First-principles data

compound & symmetry & case & method & result \\
\hline
Sc$_{4}$La & I4/m & - & vdW-DF-C09 & average DOS within approximately ±0.2 eV of the Fermi level 1.682 states/eV per atom \\
Al$_{6}$WO$_{12}$ & R$\bar{3}$ & - & SCAN+rVV10 & m$_{h}$* (harmonic average over directions) 1.000 m0 \\
GaH3 & Immm & - & HSE12s & calculated bandgap 0.00 eV \\
CsBrF2 & R-3m & - & LDA & electron effective mass 1.27 m0 \\
CaN2Cl2 & C2/m & - & vdW-DF3-opt2 & bulk elastic modulus 11 GPa \\
GaAsSiSe & P3m1 & - & r2SCAN+D3(BJ) & m$_{h}$* (harmonic average over directions) 0.296 m0 \\
KInO2 & P63/mmc & +2% biaxial strain in the (11-20) plane & HSE06 & wavenumber of the lowest-lying optical phonon at the Brillouin zone centre (negative if imaginary) 46.44 cm⁻¹ \\
stannite Cu2HgSnTe4 & - & - & PET-OMAD-S (machine-learned potential) & formation energy per atom -0.10 eV atom⁻¹ \\